Task: estimate the DD-RSH-CAM result for the Co_Al defect in InAl3As4 [P-43m, cubic] (ordered alloy) (remark: may be too deep; this method missed its lab check on levels).
Answer: photoluminescence linewidth at 300 K for recombination of a conduction-band electron with the defect in charge state 0 0.20 eV